Simulation summary

alpha-gallia, erbium-on-gallium substitution by DD-RSH-CAM (remark: this charge state isn't settled) → shortest Er–O bond length, q = +2 2.05 Å, off-center distance of the Er dopant, charge state +2 0.36 Å, shortest Er–O bond length, q = +1 2.08 Å, off-center distance of the Er dopant, charge state +1 0.24 Å, shortest Er–O bond length, q = 0 2.11 Å, off-center distance of the Er dopant, charge state 0 0.18 Å
hafnium orthosilicate [I4₁/amd], erbium-on-silicon substitution by HSE06 (remark: this charge state isn't settled) → shortest Er–O bond length, q = 0 2.01 Å, off-center distance of the Er dopant, charge state 0 0.53 Å, shortest Er–O bond length, q = -1 1.99 Å, off-center distance of the Er dopant, charge state -1 0.00 Å